Simulation summary

single gas-phase pair of neutral Lu and Hg atoms, lowest-energy electronic solution found, head-on encounter, energy as ECM; scalar-relativistic Hartree-Fock (remark: not checked against measurements); apsis of the collision at 1 eV 2.515 angstrom; apsis of the collision at 3 eV 2.234 angstrom; apsis of the collision at 10 eV 1.886 angstrom; apsis of the collision at 30 eV 1.568 angstrom; apsis of the collision at 100 eV 1.257 angstrom; apsis of the collision at 300 eV 1.006 angstrom
an isolated pair of neutral Hf and Tl atoms, lowest electronic state found, head-on collision, by centre-of-mass energy; scalar-relativistic r2SCAN (remark: not checked against measurements); apsis of the collision at 300 eV 1.018 angstrom; apsis of the collision at 1000 eV 0.776 angstrom; apsis of the collision at 3000 eV 0.587 angstrom